First-principles data

Within evGW0@PBEsol, potassium silver gold bromide (K₄AgAuBr₁₀) (P4mm, no. 99) is found to have a calculated band gap of 1.03 eV.